Calculated properties

r2SCAN predicts that Ga4B2As3Sb3 (space group P3m1) (+0.5% biaxial strain parallel to (0001)) has an energy relative to the unstrained structure of 0.482 meV per atom and a half-trace of the in-plane stress tensor (compression negative) of 0.688 GPa.